Task: estimate the r²SCAN result for Ag3YF7 [#8].
Answer: nearest neighbours (Y–F) 2.18 Å and nearest neighbours (Ag–F) 2.23 Å

Task: estimate the r²SCAN result for Au6PtMg5 [#71].
Answer: nearest neighbours (Mg–Au) 2.72 Å and nearest neighbours (Pt–Au) 2.89 Å

Task: estimate the r²SCAN result for AlBa3Sb2O9 [#164].
Answer: nearest neighbours (Al–O) 1.98 Å, nearest neighbours (Sb–O) 2.03 Å and nearest neighbours (Ba–O) 2.86 Å

Q: What does r²SCAN give for Na2Sc2RhO6 [C2/m]?
A: The nearest neighbours (Rh–O) is 2.02 Å, the nearest neighbours (Sc–O) is 2.09 Å and the nearest neighbours (Na–O) is 2.38 Å.

Q: What does r²SCAN give for BeNaF3 [#15]?
A: The nearest neighbours (Be–F) is 1.50 Å and the nearest neighbours (Na–F) is 2.21 Å.

Q: What does r²SCAN+rVV10 give for ZrAg3S4 [#215]?
A: The nearest neighbours (Zr–S) is 2.42 Å and the nearest neighbours (Ag–S) is 2.56 Å.

Q: What does r²SCAN give for ordered Ba0.75Sr0.25 [#123]?
A: The nearest neighbours (Ba–Sr) is 4.33 Å and the nearest neighbours (Ba–Ba) is 4.44 Å.

Task: estimate the r²SCAN+rVV10 result for Ga2Ac2S [#166].
Answer: nearest neighbours (Ga–Ga) 2.54 Å and nearest neighbours (Ac–S) 3.10 Å

Task: estimate the r²SCAN+rVV10 result for OsRbHBr6 [#1].
Answer: nearest neighbours (H–Br) 1.64 Å, nearest neighbours (Os–Br) 2.45 Å and nearest neighbours (Rb–Br) 3.46 Å

Task: estimate the r²SCAN result for Sn2Mg8Si [#12].
Answer: nearest neighbours (Mg–Si) 2.69 Å and nearest neighbours (Mg–Sn) 2.89 Å

Q: What does r²SCAN+rVV10 give for TiPtBi [R-3m]?
A: The nearest neighbours (Ti–Pt) is 2.45 Å and the nearest neighbours (Pt–Bi) is 2.85 Å.

Q: What does r²SCAN give for PbClF [#62]?
A: The nearest neighbours (Pb–F) is 2.41 Å and the nearest neighbours (Pb–Cl) is 2.99 Å.

Task: estimate the r²SCAN result for RhCrTi2 [#123].
Answer: nearest neighbours (Ti–Cr) 2.66 Å and nearest neighbours (Ti–Rh) 2.66 Å

Task: estimate the r²SCAN result for Cu3Ag [P-1].
Answer: nearest neighbours (Cu–Cu) 2.47 Å and nearest neighbours (Cu–Ag) 2.61 Å

Task: estimate the r²SCAN result for CuCs2F5 [#123].
Answer: nearest neighbours (Cu–F) 1.88 Å and nearest neighbours (Cs–F) 3.07 Å

Task: estimate the r²SCAN result for K3RuO3 [Cmcm].
Answer: nearest neighbours (Ru–O) 1.81 Å and nearest neighbours (K–O) 2.64 Å

Task: estimate the r²SCAN result for Co3Y2Ge [#194].
Answer: nearest neighbours (Co–Co) 2.45 Å, nearest neighbours (Co–Ge) 2.65 Å and nearest neighbours (Y–Co) 3.01 Å

Task: estimate the r²SCAN result for Ta5ZrC5 [#12].
Answer: nearest neighbours (Ta–C) 2.13 Å and nearest neighbours (Zr–C) 2.26 Å

Task: estimate the r²SCAN result for Fe9V2Sc [#166].
Answer: nearest neighbours (Fe–Fe) 2.36 Å, nearest neighbours (V–Fe) 2.78 Å and nearest neighbours (Sc–Fe) 2.80 Å

Q: What does r²SCAN give for Hf2Zr3NbN6 [C2/m]?
A: The nearest neighbours (Hf–N) is 2.22 Å, the nearest neighbours (Zr–N) is 2.24 Å and the nearest neighbours (Nb–N) is 2.28 Å.

Task: estimate the r²SCAN result for AlGa2Ni5 [#65].
Answer: nearest neighbours (Ni–Al) 2.39 Å and nearest neighbours (Ni–Ga) 2.46 Å

Task: estimate the r²SCAN result for NbCr2B2 [I4/mmm].
Answer: nearest neighbours (B–B) 1.74 Å, nearest neighbours (Cr–B) 2.22 Å and nearest neighbours (Nb–B) 2.48 Å

Q: What does r²SCAN+rVV10 give for Sn2AgTeSe2 [#36]?
A: The nearest neighbours (Ag–Se) is 2.65 Å, the nearest neighbours (Sn–Se) is 2.67 Å and the nearest neighbours (Ag–Te) is 2.77 Å.

Q: What does r²SCAN give for Os6Pb4O19 [#197]?
A: The nearest neighbours (Os–O) is 1.92 Å and the nearest neighbours (Pb–O) is 2.37 Å.

Task: estimate the r²SCAN result for AgLiTe [#216].
Answer: nearest neighbours (Ag–Te) 2.82 Å and nearest neighbours (Li–Ag) 2.82 Å

Q: What does r²SCAN give for Hf2MnS4 [#12]?
A: The nearest neighbours (Mn–S) is 2.51 Å and the nearest neighbours (Hf–S) is 2.54 Å.

Task: estimate the r²SCAN result for CaHfRuO6 [P-31c].
Answer: nearest neighbours (Ru–O) 1.92 Å, nearest neighbours (Hf–O) 2.07 Å and nearest neighbours (Ca–O) 2.37 Å

Q: What does r²SCAN give for MoSrO2N [#123]?
A: The nearest neighbours (Mo–N) is 1.97 Å, the nearest neighbours (Mo–O) is 1.99 Å and the nearest neighbours (Sr–O) is 2.80 Å.

Task: estimate the r²SCAN result for SnMg2Sc [#123].
Answer: nearest neighbours (Mg–Mg) 3.08 Å and nearest neighbours (Sc–Sn) 3.08 Å

Q: What does r²SCAN give for SbF3 [#19]?
A: The nearest neighbours (Sb–F) is 1.95 Å.

Task: estimate the r²SCAN result for EuC2 [#15].
Answer: nearest neighbours (C–C) 1.26 Å and nearest neighbours (Eu–C) 2.61 Å

Task: estimate the r²SCAN+rVV10 result for HoNaCl4 [#13].
Answer: nearest neighbours (Ho–Cl) 2.53 Å and nearest neighbours (Na–Cl) 2.72 Å